Ba3MoSe6 (C2/m) was studied in DFT (LDA), where its mean density of states in a window of roughly ±0.2 eV centred on E_F equals 0.408 states/eV per atom.

Within DFT-r2SCAN, NbCoGa₂ (P4/mmm) (uniaxial [100] strain of -3%, laterally clamped) is found to have a mean density of states in a window of roughly ±0.2 eV centred on E_F of 0.396 states/eV per atom, a ⟨v_F⟩ of 4.983 10⁵ m/s, a spin polarisation of the electronic states near the Fermi level of 1.61 %, a largest single-site spin moment (m_max) of 0.753 Bohr magnetons, a strain-induced change in total energy of 11.37 meV per atom and an applied uniaxial stress (σ > 0 for tension) of -9.106 GPa.

MnRu₃Ga₂ (P3̄m1) (lattice fixed to that of MnNi₃Ga₂) was studied in r²SCAN+SOC, where its mean density of states in a window of roughly ±0.2 eV centred on E_F equals 0.497 states/eV per atom, its largest single-site spin moment (m_max) equals 2.824 Bohr magnetons and its largest magnitude of the atomic orbital moment μ_L equals 0.013 Bohr magnetons.

Within mBEEF, Ga₃Al₂N₂As₃ (I4̄m2) (lattice fixed to that of Ga₃Al₂N₂P₃) is found to have a mean density of states in a window of roughly ±0.2 eV centred on E_F of 0.058 states/eV per atom.